r²SCAN+rVV10 run on Ba3La3MgTe8 (R-3m, No. 166) finished: shear modulus G = 19.4 GPa, Young's modulus (Y) = 49.8 GPa, ν = 0.29, theoretical density = 5.26 g/cm3, K = 39.0 GPa, universal anisotropy = 2.2